Task: estimate the r²SCAN+rVV10 result for antimony arsenide in C2/m.
Answer: E_form 0.02 eV atom⁻¹

Q: What does r2SCAN meta-GGA give for Ba4Al3TiO4(PO4)4F4 in P-1?
A: The E_form is -3.02 eV atom⁻¹.

Task: estimate the r2SCAN meta-GGA result for AlCCo2Mn in P4/mmm.
Answer: E_form -0.10 eV atom⁻¹

Task: estimate the r²SCAN+rVV10 result for Bi5In5La2 in C2/m.
Answer: E_form -0.36 eV atom⁻¹

Task: estimate the r2SCAN meta-GGA result for MnMo5Nb6 in Immm.
Answer: E_form -0.09 eV atom⁻¹

Task: estimate the r2SCAN meta-GGA result for AlFe2GaHf2Ir2 in P-4m2.
Answer: E_form -0.62 eV atom⁻¹

Task: estimate the r2SCAN meta-GGA result for ZrSn in Pnma.
Answer: E_form -0.51 eV atom⁻¹

Task: estimate the r2SCAN meta-GGA result for CaRuRhSi2 in I-4m2.
Answer: E_form -0.93 eV atom⁻¹

Task: estimate the r²SCAN+rVV10 result for AuCs2O2 in I4/mmm.
Answer: E_form -1.07 eV atom⁻¹

Task: estimate the r²SCAN+rVV10 result for La5CoBi2 in Pbam.
Answer: E_form -0.72 eV atom⁻¹

Task: estimate the r2SCAN meta-GGA result for AlGa4Zn2 in R-3m.
Answer: E_form 0.13 eV atom⁻¹

Task: estimate the r2SCAN meta-GGA result for NiP6Ru in C2/m.
Answer: E_form -0.46 eV atom⁻¹

Q: What does r2SCAN meta-GGA give for AsGa3La2Pt4 in P-4m2?
A: The E_form is -1.06 eV atom⁻¹.

Task: estimate the r²SCAN+rVV10 result for Li2Rb2Se4Th in C2/m.
Answer: E_form -1.71 eV atom⁻¹

Q: What does r2SCAN meta-GGA give for strontium tantalum oxynitride in Pmc21?
A: The E_form is -2.68 eV atom⁻¹.

Task: estimate the r²SCAN+rVV10 result for FrInBr3 in P-3.
Answer: E_form -1.39 eV atom⁻¹